CdPt2Al [P4/mmm], on the lattice of MgPt2Al | GGA-PBEsol | second-order elastic constant C13 197.4 GPa | second-order elastic constant C33 284.8 GPa | second-order elastic constant C44 85.90 GPa | ν_VRH 0.374 | isotropic aggregate VP 4.512 km s⁻¹ | polycrystalline transverse sound velocity 2.024 km s⁻¹
Ca2MnBr6 [R-3] | rev-vdW-DF2 | mean atomic volume 30 Å3/atom
ZrAu6Al [P4/mmm] | LDA (remark: doubtful: it includes the strain energy of another functional's geometry) | formation energy from the elements -0.3 eV atom⁻¹
dibarium diphosphate [C2/m] | revTPSS (remark: doubtful: it includes the strain energy of another functional's geometry) | formation energy from the elements -2.7 eV atom⁻¹
TiNi5Cu10 [Cmmm] | GGA-PBEsol | density of states within about 0.4 eV of the Fermi energy 0.719 states/eV per atom
TaW2Cu [Fm-3m] | OFR2 (remark: doubtful) | density of states within about 0.2 eV of the Fermi energy 0.804 states/eV per atom
MnIr3O8 [R-3m] | HSE06 | max. atomic spin moment ms 3.392 μ_B
AlB4NP4 [R3m] | HISS | density of states within about 0.2 eV of the Fermi energy 0.071 states/eV per atom
PbGe3SSe3 [Cm], ε_[010] = -1.5%, uniaxial | HISS | theoretical smallest direct gap 1.113 eV | energy relative to the unstrained structure 0.876 meV per atom | tension-positive uniaxial stress -0.730 GPa
sulfur(IV) oxide [Aea2], ε_[010] = +2%, uniaxial | B1WC | theoretical smallest direct gap 4.994 eV
BaAlGeF [P4/nmm] | optB88-vdW | theoretical band-gap energy 0.0 eV
CdSc2O4 [Fd-3m], at a pressure of 4 GPa | CHGNet 0.3.0 (machine-learned potential) | isotropic shear modulus μ (Hill approximation) 36.15 GPa | Young's modulus (Voigt–Reuss–Hill average) 100.4 GPa | second-order elastic constant C11 180.4 GPa | second-order elastic constant C12 135.1 GPa | second-order elastic constant C44 49.44 GPa | ν_VRH 0.389
Cs2NbI6 [Fm-3m], +2.4% biaxial strain in the (110) plane | r²SCAN | energy relative to the unstrained structure 3.080 meV per atom | average in-plane stress (tensile positive) 0.455 GPa
C2H4Bi4 [Cc] | HSE06+D3(BJ) (remark: doubtful: it includes the strain energy of another functional's geometry) | formation energy from the elements 0.4 eV atom⁻¹
HfNb2Mo [Immm] | GGA-PBEsol | mean atomic volume 18 Å3/atom
BaLa2Ir [R-3m], (0001) plane strained biaxially by +0.5% | vdW-DF-cx | density of states within about 0.2 eV of the Fermi energy 0.932 states/eV per atom | energy relative to the unstrained structure 0.416 meV per atom | average in-plane stress (tensile positive) 0.320 GPa
Ga4SeS3 [C2/m], C2/m ordered phase, 50% dissimilar pairs | HSE06+D3 | total-energy difference E − E(ordered Cm) -1.800 meV per atom
Cu8FeCo [Cmmm] | GGA-PBEsol | formation energy from the elements 0.1 eV atom⁻¹
SnNi3Au3In3 [P3m1] | SevenNet-l3i5 (machine-learned potential) | formation energy from the elements 0.0 eV atom⁻¹
Ni9AlSn2 [P4/mmm] | GGA-PBEsol | mass density 9.198 g/cm^3 | avg. NN distance rNN 2.525 Å | cell length a 3.645 Å | lattice parameter c 10.77 Å | mean bond length between the Al site and its 12 nearest neighbours 2.507 Å
MgIr2O6 [P4_2/mnm] | MACE-MPA-0 (machine-learned potential) | second-order elastic constant C44 76.90 GPa | ν_VRH 0.342
Mo3S2Se4 [Cm], (001) plane strained biaxially by +1.5% | rev-vdW-DF2 | energy relative to the unstrained structure 2.908 meV per atom | average in-plane stress (tensile positive) 1.691 GPa
CuGa4MnSe8 [R3m], +3% biaxial strain in the (0001) plane | HSE06 | mean atomic volume 23 Å3/atom
MoMnAs [P4/nmm], ε_[100] = +1.5%, uniaxial | GGA-PBEsol | mean atomic volume 15 Å3/atom